the aqueous cleavage of the Si-O bond of Si(CH2NH2)(OH)2-OSiH3 (a cluster model of a low-k film or a silane's monolayer) by F⁻, 3 further explicit waters, etchant at 1 mol/L, associative path / ωB97M-V/C-PCM//B3LYP-D4 (remark: this method missed its lab check) / largest free energy barrier at 25 °C measured from the reactants or any preceding minimum 39.1 kJ/mol / log10 of the pseudo-first-order Eyring rate constant per bond in s⁻¹ at 25 °C and 1 mol/L etchant 5.9
tin silicate model compound Si(OH)3-OSn(OH)3 undergoing Si–O cleavage by HF2⁻ in aqueous medium, 3 further explicit waters, etchant at 1 mol/L, an alternative to the lowest path found, associative path / r2SCAN-D4/SMD//B3LYP-D4 (remark: this method missed its lab check; the metal has fewer neighbors than in many solids, so may react far more easily than its film; the metal may hold too few waters; forms with a further bridge, which can be much lower, were left out) / largest free energy barrier at 25 °C measured from the reactants or any preceding minimum 47.6 kJ/mol
Si–Si bond-breaking reaction in H2O solution between the OH⁻ anion and a corner Si(OH)-Si unit of the H-saturated Si10 cage representing a silicon (111) facet, 3 further explicit waters, etchant at 1 mol/L, direct path with no adduct / PBE0-D3(BJ)/SMD//B3LYP-D4 (remark: this method missed its lab check; a lower path may exist) / largest free energy barrier at 25 °C measured from the reactants or any preceding minimum 88.2 kJ/mol / log10 of the pseudo-first-order Eyring rate constant per bond in s⁻¹ at 25 °C and 1 mol/L etchant -2.7
aqueous cleavage of the Si-Si bond of Si(OH)-Si across the dimer of a nine-atom cage cut from Si(100) and capped with H (a cluster model of silicon) by HF, 3 further explicit waters, etchant at 1 mol/L, associative path / PBE0-D3(BJ)/SMD//B3LYP-D4 (remark: this method missed its lab check) / largest free energy barrier at 25 °C measured from the reactants or any preceding minimum 62.8 kJ/mol / log10 of the pseudo-first-order Eyring rate constant per bond in s⁻¹ at 25 °C and 1 mol/L etchant 1.8
aqueous cleavage of the Si-N bond of Si(SiH3)(NH2)2-NHSiH3 (a cluster model of silicon-rich nitride) by F⁻, 3 further explicit waters, etchant at 1 mol/L, associative path / r2SCAN-D4/SMD//B3LYP-D4 (remark: this method missed its lab check; the vibrations don't confirm a saddle; ωB97M-V's Si-N barriers are far below those from measured etch rates) / largest free energy barrier at 25 °C measured from the reactants or any preceding minimum 69.2 kJ/mol / log10 of the pseudo-first-order Eyring rate constant per bond in s⁻¹ at 25 °C and 1 mol/L etchant 0.7
Si-H bond cleavage in SiH(GeH3)2-H (SiGe cluster model) by aqueous OH⁻, 3 further explicit waters, etchant at 1 mol/L, associative path / LC-ωPBE-D3(BJ)/SMD//B3LYP-D4 (remark: this method missed its lab check) / largest free energy barrier at 25 °C measured from the reactants or any preceding minimum 78.9 kJ/mol / log10 of the pseudo-first-order Eyring rate constant per bond in s⁻¹ at 25 °C and 1 mol/L etchant -1.0
aqueous cleavage of the Si-O bond of SiF-O at a corner of the cage Si4O6, whose other corners bear H (a cluster model of SiO2) by HF2⁻, 3 further explicit waters, etchant at 1 mol/L, an alternative to the lowest path found, associative path / ωB97M-V/C-PCM//B3LYP-D4 (remark: this method missed its lab check) / largest free energy barrier at 25 °C measured from the reactants or any preceding minimum 38.6 kJ/mol
aqueous cleavage of the Si-O bond of Si(OH)2-O in the ring Si(OH)2O(SiH2O) (a cluster model of strained SiO2) by HF with H3O⁺, 3 further explicit waters, etchant at 1 mol/L, its parts already together, an alternative to the lowest path found, associative path / PBE0-D3(BJ)/SMD//B3LYP-D4 (remark: this method missed its lab check; a structure keeps a stray imaginary mode) / largest free energy barrier at 25 °C measured from the reactants or any preceding minimum 39.0 kJ/mol
the aqueous cleavage of the Mo-O bond of MoO2(OH)-OMoO2OH (a cluster model of MoO3) by HF, 3 further explicit waters, etchant at 1 mol/L, a path on which the metal first binds the new group / ωB97M-V/C-PCM//B3LYP-D4 (remark: this method missed its lab check; the metal has fewer neighbors than in many solids, so may react far more easily than its film; the metal may hold too few waters; ωB97M-V's barriers on metals are below measured ones; forms with a further bridge, which can be much lower, were left out) / largest free energy barrier at 25 °C measured from the reactants or any preceding minimum 81.5 kJ/mol / log10 of the pseudo-first-order Eyring rate constant per bond in s⁻¹ at 25 °C and 1 mol/L etchant -1.5
aqueous cleavage of the Si-O bond of SiF2-O in the ring SiF2O(SiH2O) (a cluster model of strained SiO2) by water, 3 further explicit waters, in pure water, an alternative to the lowest path found, associative path / r2SCAN-D4/SMD//B3LYP-D4 (remark: this method missed its lab check; rough, as a constrained structure stands in for a saddle) / largest free energy barrier at 25 °C measured from the reactants or any preceding minimum 27.7 kJ/mol
the aqueous cleavage of the Si-N bond of Si(OH)3-NHSi(CH3)3 (a cluster model of SiCN) by acid hydrolysis with H3O⁺, 3 further explicit waters, etchant at 1 mol/L, an alternative to the lowest path found, associative path / PBE0-D3(BJ)/SMD//B3LYP-D4 (remark: this method missed its lab check; the vibrations don't confirm a saddle; ωB97M-V's Si-N barriers are far below those from measured etch rates) / largest free energy barrier at 25 °C measured from the reactants or any preceding minimum 41.3 kJ/mol
reaction in water of the H2F3⁻ anion with the silicon nitride model compound Si(OH)3-NH2 to break the Si–N bond, 3 further explicit waters, etchant at 1 mol/L, associative path / LC-ωPBE-D3(BJ)/SMD//B3LYP-D4 (remark: this method missed its lab check; ωB97M-V's Si-N barriers are far below those from measured etch rates) / largest free energy barrier at 25 °C measured from the reactants or any preceding minimum 23.9 kJ/mol / log10 of the pseudo-first-order Eyring rate constant per bond in s⁻¹ at 25 °C and 1 mol/L etchant 8.6
OH⁻ attack on a SiH(OH)2-GeH3 cluster representing SiGe with Si–Ge bond rupture in aqueous medium, 3 further explicit waters, etchant at 1 mol/L, associative path / ωB97M-V/SMD//B3LYP-D4 (remark: this method missed its lab check; ωB97M-V's barriers for Ge and SiGe are far above those from measured etch rates) / largest free energy barrier at 25 °C measured from the reactants or any preceding minimum 45.3 kJ/mol / log10 of the pseudo-first-order Eyring rate constant per bond in s⁻¹ at 25 °C and 1 mol/L etchant 4.9 / log k_2 (Eyring, per bond, k_2 in M⁻¹ s⁻¹, 25 °C, infinite dilution) 6.6
Si-H bond cleavage in Si(SiH3)(OH)2-H (Si cluster model) by aqueous F⁻, 3 further explicit waters, etchant at 1 mol/L, an alternative to the lowest path found, associative path / ωB97M-V/SMD//B3LYP-D4 (remark: this method missed its lab check) / largest free energy barrier at 25 °C measured from the reactants or any preceding minimum 71.5 kJ/mol
the aqueous cleavage of the Si-O bond of C6H18O3Si3 (SMILES C[Si]1(C)O[Si](C)(C)[O:2][Si:1](C)(C)O1, between its mapped atoms) by acid hydrolysis with H3O⁺, 3 further explicit waters, etchant at 1 mol/L, associative path / LC-ωPBE-D3(BJ)/SMD//B3LYP-D4 (remark: this method missed its lab check; probably too high, as the hydronium must stay beside the bond) / largest free energy barrier at 25 °C measured from the reactants or any preceding minimum 93.2 kJ/mol / log10 of the pseudo-first-order Eyring rate constant per bond in s⁻¹ at 25 °C and 1 mol/L etchant -3.5
Si–Si bond cleavage in SiH(SiH3)2-SiH3 (a cluster model of silicon) via acid hydrolysis with aqueous H3O⁺, 3 further explicit waters, etchant at 1 mol/L, direct path with no adduct / r2SCAN-D4/SMD//B3LYP-D4 (remark: this method missed its lab check; probably too high, as the hydronium must stay beside the bond) / largest free energy barrier at 25 °C measured from the reactants or any preceding minimum 183.6 kJ/mol / log10 of the pseudo-first-order Eyring rate constant per bond in s⁻¹ at 25 °C and 1 mol/L etchant -19.4
reaction of aqueous HF2⁻ with Si(OSiH3)3-H (a cluster model of the native oxide on silicon) that breaks the Si-H bond, 3 further explicit waters, etchant at 1 mol/L, associative path / DLPNO-CCSD(T)/CBS//B3LYP-D4 plus ωB97M-V/SMD solvation (remark: this method missed its lab check) / largest free energy barrier at 25 °C measured from the reactants or any preceding minimum 90.0 kJ/mol / log10 of the pseudo-first-order Eyring rate constant per bond in s⁻¹ at 25 °C and 1 mol/L etchant -3.0
Si-H oxidation of SiH2F-H by H2O2(aq), 3 further explicit waters, etchant at 1 mol/L, an alternative to the lowest path found, multistep oxidation / DLPNO-CCSD(T)/CBS//B3LYP-D4 plus ωB97M-V/SMD solvation (remark: this method missed its lab check; rough, as a constrained structure stands in for a saddle) / largest free energy barrier at 25 °C measured from the reactants or any preceding minimum 113.2 kJ/mol
solution-phase oxidation by ClO⁻ of the Si–Si linkage in SiH(SiH3)2–SiH3 (a cluster mimicking silicon, with water as solvent), 3 further explicit waters, etchant at 1 mol/L, an alternative to the lowest path found, multistep oxidation / ωB97M-V/SMD//B3LYP-D4 (remark: this method missed its lab check; the vibrations don't confirm a saddle) / largest free energy barrier at 25 °C measured from the reactants or any preceding minimum 56.1 kJ/mol
Si-N bond breaking in silicon nitride (modeled by the cluster Si(NHSiH3)3-NH2) by an aqueous F⁻/NH4⁺ etchant, 3 further explicit waters, etchant at 1 mol/L, its parts already together, an alternative to the lowest path found, associative path / r2SCAN-D4/SMD//B3LYP-D4 (remark: this method missed its lab check; ωB97M-V's Si-N barriers are far below those from measured etch rates) / largest free energy barrier at 25 °C measured from the reactants or any preceding minimum 50.0 kJ/mol
the aqueous cleavage of the Ge-N bond of Ge(OH)3-NH2 (a cluster model of the oxidised surface of a nitride of Ge) by F⁻, 3 further explicit waters, etchant at 1 mol/L, associative path / ωB97M-V/SMD//B3LYP-D4 (remark: this method missed its lab check) / largest free energy barrier at 25 °C measured from the reactants or any preceding minimum 38.4 kJ/mol / log10 of the pseudo-first-order Eyring rate constant per bond in s⁻¹ at 25 °C and 1 mol/L etchant 6.1 / log k_2 (Eyring, per bond, k_2 in M⁻¹ s⁻¹, 25 °C, infinite dilution) 6.1
the aqueous cleavage of the Si-C bond of Si(OH)3-CH2NH2 (a cluster model of a low-k film, as made or after a plasma) by water, 3 further explicit waters, in pure water, associative path / r2SCAN-D4/SMD//B3LYP-D4 (remark: this method missed its lab check) / largest free energy barrier at 25 °C measured from the reactants or any preceding minimum 104.5 kJ/mol / common logarithm of the transition-state theory (TST) rate per bond per second in pure water at 25 °C -5.5
aqueous cleavage of the In-O bond of [In(OH)3-OSi(OH)3]⁻ (a cluster model of a silicate of In) by water, 3 further explicit waters, in pure water, hydrolysis / PBE0-D3(BJ)/SMD//B3LYP-D4 (remark: this method missed its lab check; the metal has fewer neighbors than in many solids, so may react far more easily than its film; the metal may hold too few waters; ωB97M-V's barriers on metals are below measured ones; forms with a further bridge, which can be much lower, were left out) / largest free energy barrier at 25 °C measured from the reactants or any preceding minimum 18.4 kJ/mol / common logarithm of the transition-state theory (TST) rate per bond per second in pure water at 25 °C 9.6
the aqueous cleavage of the Si-Ge bond of Si(OH)3-GeH3 (a cluster model of SiGe) by HF2⁻, 3 further explicit waters, etchant at 1 mol/L, associative path / ωB97M-V/C-PCM//B3LYP-D4 (remark: this method missed its lab check; ωB97M-V's barriers for Ge and SiGe are far above those from measured etch rates) / largest free energy barrier at 25 °C measured from the reactants or any preceding minimum 43.0 kJ/mol / log10 of the pseudo-first-order Eyring rate constant per bond in s⁻¹ at 25 °C and 1 mol/L etchant 5.3
Si–Si bond cleavage by water in the Si cluster model Si(OH)3-SiH3 in the aqueous phase, 2 further explicit waters, in pure water, associative path / LC-ωPBE-D3(BJ)/SMD//B3LYP-D4 (remark: this method missed its lab check) / largest free energy barrier at 25 °C measured from the reactants or any preceding minimum 111.1 kJ/mol / common logarithm of the transition-state theory (TST) rate per bond per second in pure water at 25 °C -6.7
the aqueous cleavage of the Si-F bond of SiF3-F by H3PO4, 3 further explicit waters, etchant at 1 mol/L, associative path / PBE0-D3(BJ)/SMD//B3LYP-D4 (remark: this method missed its lab check) / largest free energy barrier at 25 °C measured from the reactants or any preceding minimum 53.2 kJ/mol / log10 of the pseudo-first-order Eyring rate constant per bond in s⁻¹ at 25 °C and 1 mol/L etchant 3.5
reaction in water of the H2PO4⁻ anion with the silicon nitride model compound Si(NHSiH3)2(OH)-NHSiH3 to break the Si–N bond, 3 further explicit waters, etchant at 1 mol/L, an alternative to the lowest path found, associative path / PBE0-D3(BJ)/SMD//B3LYP-D4 (remark: this method missed its lab check; ωB97M-V's Si-N barriers are far below those from measured etch rates) / largest free energy barrier at 25 °C measured from the reactants or any preceding minimum 60.5 kJ/mol
the aqueous cleavage of the Si-O bond of SiF3-OSiH3 (a cluster model of SiO2) by water (helped by H3PO4), 3 further explicit waters, etchant at 1 mol/L, associative path / ωB97M-V/SMD//B3LYP-D4 (remark: this method missed its lab check) / largest free energy barrier at 25 °C measured from the reactants or any preceding minimum 46.7 kJ/mol / log10 of the pseudo-first-order Eyring rate constant per bond in s⁻¹ at 25 °C and 1 mol/L etchant 4.6 / log k_2 (Eyring, per bond, k_2 in M⁻¹ s⁻¹, 25 °C, infinite dilution) 4.6
aqueous-phase reaction of HF2⁻ with SiH2(OH)-SiH(SiH3)2 (Si cluster model) that breaks the Si-Si bond, 3 further explicit waters, etchant at 1 mol/L, associative path / ωB97M-V/SMD//B3LYP-D4 (remark: this method missed its lab check) / largest free energy barrier at 25 °C measured from the reactants or any preceding minimum 49.7 kJ/mol / log10 of the pseudo-first-order Eyring rate constant per bond in s⁻¹ at 25 °C and 1 mol/L etchant 4.1 / log k_2 (Eyring, per bond, k_2 in M⁻¹ s⁻¹, 25 °C, infinite dilution) 4.1
acid hydrolysis of the In–P bond in the InP cluster model In(OH)2(H2O)-PH2 by aqueous H3O⁺, 3 further explicit waters, etchant at 1 mol/L, hydrolysis / ωB97M-V/C-PCM//B3LYP-D4 (remark: this method missed its lab check; the metal has fewer neighbors than in many solids, so may react far more easily than its film; the metal may hold too few waters; ωB97M-V's barriers on metals are below measured ones) / largest free energy barrier at 25 °C measured from the reactants or any preceding minimum 107.2 kJ/mol / log10 of the pseudo-first-order Eyring rate constant per bond in s⁻¹ at 25 °C and 1 mol/L etchant -6.0
reaction of aqueous NH2O⁻ with Si(OSiH3)3-H (a cluster model of the native oxide on silicon) that breaks the Si-H bond, 3 further explicit waters, etchant at 1 mol/L, associative path / LC-ωPBE-D3(BJ)/SMD//B3LYP-D4 (remark: this method missed its lab check) / largest free energy barrier at 25 °C measured from the reactants or any preceding minimum 50.2 kJ/mol / log10 of the pseudo-first-order Eyring rate constant per bond in s⁻¹ at 25 °C and 1 mol/L etchant 4.0
aqueous-phase Si–H scission of Si(OH)F2-H by the OH⁻ ion, 3 further explicit waters, etchant at 1 mol/L, an alternative to the lowest path found, associative path / PBE0-D3(BJ)/SMD//B3LYP-D4 (remark: this method missed its lab check) / largest free energy barrier at 25 °C measured from the reactants or any preceding minimum 78.4 kJ/mol